[PET-MAD-S 1.6+D3(BJ) (machine-learned potential)] orthorhombic Cd2 S3 Se3 Zn4 (Pmm2, No. 25), tellurium dopant on a selenium site (site 2 of 3), 1 out of 6: substitutional energy = 0.7 eV
[DFT-r2SCAN] trigonal Mg1 S5 Se3 Zn7 (P3m1, No. 156), phosphorus dopant on a sulfur site (site 5 of 5), 1 out of 15: substitutional energy = 2.9 eV
[DFT-PBEsol] trigonal Ru1 Zn2 Zr3 (P-3m1, No. 164), gold dopant on a zinc site, 1 out of 12: substitutional energy = -0.4 eV
[PET-MAD-S 1.6 (machine-learned potential)] tetragonal Mo1 Si2 Ta2 (P4/mbm, No. 127), germanium dopant on a silicon site, 1 out of 12: substitutional energy = 0.8 eV
[DFT-HSE06] tetragonal NiC4N6 (nickel dicyanamide) (P42/mnm, No. 136), gallium dopant on a nickel site, 1 out of 4 (remark: doubtful: it includes the strain energy of another functional's geometry): substitutional energy = 2.0 eV
[DFT (LDA)] Cu3AsS4 (P-43m), Co substituting for Cu, 1 in 12 (remark: doubtful: it includes the strain energy of another functional's geometry): substitutional energy = 0.1 eV
[optB86b-vdW] tetragonal I1 Pd1 Te1 (P42/mmc, No. 131), cobalt dopant on a palladium site, 1 out of 8 (remark: doubtful: it includes the strain energy of another functional's geometry): substitutional energy = 0.1 eV
[DFT-HSE06] CaY2HfAs4 (P2/m), La substituting for Ca, 1 in 4: substitutional energy = -1.0 eV